| Compound | Symmetry | Case | Theory | Result |
|---|---|---|---|---|
| TiNb3S8 | P-3m1 | -3% biaxial strain in the (0001) plane, other dimensions held | r2SCAN+D3(BJ) | electronic density of states near the Fermi level (within about 0.4 eV) 0.423 states/eV per atom; strain-induced change in total energy 25.34 meV atom⁻¹; half-trace of the in-plane stress tensor (compression negative) -7.231 GPa |
| monoclinic Pd2Pt7AuAg | Cm | (010)-plane biaxial strain: +0.5% | DFT-PBEsol | electronic density of states near the Fermi level (within about 0.4 eV) 1.294 states/eV per atom; strain-induced change in total energy 0.404 meV atom⁻¹; half-trace of the in-plane stress tensor (compression negative) 0.782 GPa |
| monoclinic Au6Sn5 | C2/c | (001)-plane biaxial strain: +0.75% | DFT (r2SCAN) | electronic density of states near the Fermi level (within about 0.4 eV) 0.371 states/eV per atom; strain-induced change in total energy 0.952 meV atom⁻¹; half-trace of the in-plane stress tensor (compression negative) -0.143 GPa |
| trigonal Hf3Zr6Ti3Fe2Se4 | P31m | P = 3 GPa | MS-B86bl | electronic density of states near the Fermi level (within about 0.4 eV) 0.749 states/eV per atom |
| orthorhombic Si2CGe | Cmm2 | under uniaxial strain of +3% in the [001] direction | AM05 | electronic density of states near the Fermi level (within about 0.4 eV) 0.068 states/eV per atom |
| BiTe | P4/mmm | - | DFT-PBEsol | electronic density of states near the Fermi level (within about 0.4 eV) 0.482 states/eV per atom; energy relative to the rock-salt phase 0.89 meV atom⁻¹ |
| trigonal Nb3MoSe2Te6 | P3m1 | under uniaxial strain of -1.5% in the [1-100] direction | r2SCAN-L | electronic density of states near the Fermi level (within about 0.4 eV) 0.682 states/eV per atom |
| orthorhombic MnPbSb2O8 | Cmmm | at the lattice parameters of MnSnSb2O8 | rMS-RPBEl | electronic density of states near the Fermi level (within about 0.4 eV) 0.176 states/eV per atom; spin polarization P close to the Fermi level 61.64 %; largest atomic spin magnetic moment 4.221 Bohr magnetons |
| CaSn2Cd3O6 | P4mm | on the lattice of CaSn2Zn3O6 | DFT (r2SCAN) | electronic density of states near the Fermi level (within about 0.4 eV) 0.266 states/eV per atom |
| NbNi2 | P63/mmc | -1% biaxial strain in the (0001) plane | DFT-PBEsol | electronic density of states near the Fermi level (within about 0.4 eV) 1.319 states/eV per atom; strain-induced change in total energy 3.727 meV atom⁻¹; half-trace of the in-plane stress tensor (compression negative) -4.539 GPa |
| beta-tungsten oxide (W10O29) | - | under +3.6% shear between [001] and [010] | optB88-vdW | electronic density of states near the Fermi level (within about 0.4 eV) 0.109 states/eV per atom |
| orthorhombic C10H6As4O4 | Fmmm | - | MS-PBEl | electronic density of states near the Fermi level (within about 0.4 eV) 0.056 states/eV per atom |